DFT results

We ran HSE06+D3 on a two-dimensional crystal of HfTe5 (space group Cm) (2-layer slab) and found that its cleavage energy is 0.24 J/m².

When a sheet of SnZrBr6 (space group C2/m) (1 layer) is calculated with r2SCAN+D3(BJ), the cleavage energy is 0.19 J/m².

We ran optB88-vdW on a two-dimensional crystal of Hf2SnSe6 (space group C2/m) (2-layer slab) and found that its cleavage energy is 0.36 J/m².

When a two-dimensional crystal of TiSn4S5Se5 (space group Cm) (2-layer slab) is calculated with r2SCAN+rVV10, the cleavage energy is 0.29 J/m².

When a two-dimensional crystal of Y2CBr2 (space group R-3m) (3-layer slab) is calculated with rVV10, the cleavage energy is 0.32 J/m².

When a sheet of CaOBr (space group C2/m) (2 layers) is calculated with MACE-MPA-0+D3(BJ) (machine-learned potential), the cleavage energy is 0.17 J/m².

We ran r2SCAN+D3(BJ) on a two-dimensional crystal of PdCo2Ta4Se12 (space group C2/m) (number of layers: 1) and found that its cleavage energy is 0.43 J/m².

We ran r2SCAN+D3(BJ) on a two-dimensional crystal of Zr2TaSnSe8 (space group Pm) (number of layers: 1) and found that its cleavage energy is 0.36 J/m².

When a two-dimensional crystal of MgSn2O3 (space group Pmmn) (2-layer slab) is calculated with HSE06+D3, the cleavage energy is 0.32 J/m².

When a two-dimensional crystal of RuSe2 (space group C2/m) (2-layer slab) is calculated with rVV10, the cleavage energy is 0.53 J/m².

When a two-dimensional crystal of SbSeCl (space group P63mc) (3-layer slab) is calculated with PET-MAD-S 1.6+D3(BJ) (machine-learned potential), the cleavage energy is 0.33 J/m².

We ran rev-vdW-DF2 on a two-dimensional crystal of SnO2 (space group P-3m1) (2-layer slab) and found that its cleavage energy is 0.27 J/m².